{"compound": "amorphous In-Zn oxide (In:Zn = 2:1)", "system": "In atom (bonded to 6 O at 2.05 to 2.52 Å), defect-free, quenched sample 5", "method": "HSE06 on r2SCAN geometries", "remark": "such values missed their lab check, which had only other elements; a learned potential made the glass", "¹¹⁵In NQCC (C_Q) [MHz]": -196}
{"compound": "amorphous In-Ga-Zn-O (In:Ga:Zn = 3:2:1)", "system": "In atom (bonded to 6 O; 3.29 Å from the defect) at an O vacancy (charge +2; the missing O was bonded to 1 In and 2 Ga; nearest metals Ga at 1.9 Å, Ga at 2.1 Å, In at 2.1 Å, In at 3.3 Å and Ga at 3.5 Å)", "method": "HSE06 on r2SCAN geometries", "remark": "such values missed their lab check, which had only other elements; a learned potential made the glass; includes a lasting rearrangement of the glass", "¹¹⁵In NQCC (C_Q) [MHz]": -246}
{"compound": "amorphous In-Ga oxide (In:Ga = 3:1)", "system": "In atom (with a share of the trapped electrons; neighbours O at 2.11, 2.15, 2.15 and 2.21 Å; nearest metal In at 2.86 Å; 3.98 Å from the defect) at interstitial H (charge -1; as a hydroxyl; nearest metals In at 2.5 Å, In at 2.6 Å, In at 2.8 Å, In at 3.0 Å and In at 3.3 Å)", "method": "LAK on r2SCAN geometries", "remark": "such values missed their lab check, which had only other elements; a learned potential made the glass; it may ionize in a larger cell; metals trap two of the electrons, and in HSE06 such forms are almost never as stable as charge +1", "¹¹⁵In NQCC (C_Q) [MHz]": 244, "electric-field-gradient (EFG) asymmetry η": 0.63}
{"compound": "amorphous In-Ga oxide (In:Ga = 2:1)", "system": "In atom (bonded to 6 O; to 5 O without the defect; 3.18 Å from the defect) at an O vacancy (charge +2; the missing O was bonded to 4 In; nearest metals In at 2.1 Å, In at 2.2 Å, In at 2.4 Å, In at 2.7 Å and In at 3.2 Å)", "method": "HSE06 on r2SCAN geometries", "remark": "such values missed their lab check, which had only other elements; a learned potential made the glass", "¹¹⁵In NQCC (C_Q) [MHz]": -178}